First-principles data

* rhodium platinum telluride Rh3PtTe8 [C2/m], V_Rh^× center (site 1 of 2), calculated in a cell of 36 atoms: r2SCAN+SOC density of states within about 0.4 eV of the Fermi level 0.409 states/eV per atom
* CsAc2F7 [Cmmm], (100) surface, 15.5 Å film: DFT (r2SCAN) electron affinity 1.55 eV
* Ir5Rh [Amm2], (110) surface, 3.5 Å film: GAM work function 4.85 eV
* Y5Sc3As8 [R-3m]: optPBE-vdW energy of formation -1.52 eV/atom
* Ba-Ag compound BaAg2 [P6/mmm], (11-20) surface, 9.6 Å thick layer: mBEEF (remark: doubtful: it includes the strain energy of another functional's geometry) surface energy 0.56 J/m2
* CuAgMnSiS4 [I-4]: BEEF-vdW (remark: doubtful) mean electron mass 3.71 m_e
* strontium manganese zirconium nitride SrMnZrN3 [P21/m]: PBEsol+DMFT largest lasting moment of a d shell in the paramagnet 1.743 μB, largest instantaneous moment of a d shell 2.486 μB
* uranium vanadium oxide UV2O6 [P-31m], Ga_V center, 1 in every 6 substituted: hybrid DFT (HSE06) net spin moment of the cell 10 μB, largest spin moment on one atom 1.344 μB